Simulation summary

monoclinic Nb₅VCr₂ [No. 5] was studied in GGA-PBEsol, where its mean distance from V to its 14 nearest neighbours equals 2.894 Å and its mean distance from Nb to its 14 nearest neighbours equals 2.901 Å.
Lu at the Er position (Lu_Er) in hexagonal ErCuSi [No. 194] (1 in every 8 substituted) was studied in HSEsol (remark: doubtful), where its density of states within about 0.4 eV of the Fermi level equals 0.264 states/eV per atom.